Computed values

At the r²SCAN level, Sc6CO3N2 in C2/m, no. 12 shows a minimum Sc–C interatomic distance of 2.22 angstrom, a minimum Sc–N interatomic distance of 2.22 angstrom and a minimum Sc–O interatomic distance of 2.28 angstrom.
According to HSE, Ba2P7Br in P2_1/m, no. 11 has a calculated band-gap energy of 2.2 eV.
According to r²SCAN, Ta3O2 in Aem2, no. 39 has a formation energy of -1.7 eV per atom.
At the r²SCAN level, Fe6RhPd12 in R-3, no. 148 shows a calculated band-gap energy of 0.0 eV.